formula & symmetry & system & functional & result \\
\hline
Ti & P6$_{3}$/mmc, No. 194 & silver on the titanium site at the prism-plane a-type edge dislocation, Burgers vector b = 1/3⟨11-20⟩, dislocation line ∥ [0001], glide plane (1-100), defect spacing along the line 9.2 Å & DFT-PBEsol & nearest-neighbor distance of Ag in the bulk 2.85 Å; q_Löwdin(Ag), bulk 0.42 e \\
Ru & P6$_{3}$/mmc, No. 194 & Ag replacing Ru at the 1/3⟨11-20⟩(0001) edge dislocation, 1/3⟨11-20⟩(0001) slip system, line direction ξ = ⟨1-100⟩, 1 defect per 9.3 Å of line length & DFT-PBEsol & Ag nearest-neighbour distance at the dislocation core 2.59 Å; Löwdin atomic charge of Ag at the dislocation core 0.48 e; lowest-energy site to core center distance 1.8 Å; Voronoi excess volume of its most favourable core site before segregation 8.9 % \\
W & Im-3m, No. 229 & Ag_W at the 71° mixed 1/2⟨111⟩ dislocation, b = 1/2⟨111⟩, ξ ∥ ⟨111⟩, (110) glide plane, defect repeated periodically every 8.2 Å along the line & DFT-PBEsol & nearest-neighbor distance of Ag in the bulk 2.77 Å; q_Löwdin(Ag), bulk 0.62 e \\